{"compound": "splitting of an acac ligand from adsorbed Mo(acac)3, giving adsorbed Mo(acac)2 and co-adsorbed acac, on the molybdenum (110) surface precovered with 8.0 CO per square nanometre", "system": "1.75 nm² cell, acac: acetylacetonate", "method": "rev-vdW-DF2", "remark": "a lower path may have been missed", "Mo-O bond length in the transition state (breaking bond) [Å]": 2.75, "magnitude of the imaginary vibrational wavenumber at the saddle point, slab kept rigid [1/cm]": 103, "net Bader charge of the adsorbate at the transition state [e]": -0.77, "zero-point energy contribution to the forward activation barrier [eV]": -0.04}